DFT results

Crystal & System & Method & Remark & Ground-state q_Bader(C) [e] & Bader atomic charge q(C) in the core-hole final state, hole charge counted [e] & Increase in the adsorbate's Bader electron population with the core hole (an overestimate of the charge transfer) \\
\hline
alpha-quartz SiO2(0001) bearing 9.7 geminal silanol groups per square nanometer & C atom (in C12H33HfN4; bonded to 2 H, N and C; C-N 1.48 Å, C-C 1.51 Å) of reacted Hf(NEtMe)4 (turned into C12H33HfN4 (with H from the slab, on O)), coverage 0.70 per nm² & r²SCAN on r²SCAN+rVV10 geometries & other products may be lower & 0.36 & -0.77 & 0.07 \\